DFT-r2SCAN predicts that the orthorhombic Ta-Pt-Cu compound TaPtCu(001) surface (space group Pnma, no. 62) has a surface energy per unit area of 2.31 J/m². r²SCAN+rVV10 gives the (0001) surface plane of rhombohedral rubidium calcium yttrium telluride (Rb3CaY3Te7) (space group R3m, no. 160) (remark: may be polar) a surface energy per unit area of 0.51 J/m². DFT-r2SCAN predicts that the (110) surface of Sr3BiMnFeTa2O12 (space group Cc) (remark: may be polar) has a surface energy per unit area of 0.91 J/m². DFT-r2SCAN gives the cubic Nb-Mn-Ru compound Nb12Mn3Ru(211) surface (space group Pm-3m, no. 221) a surface energy per unit area of 2.52 J/m².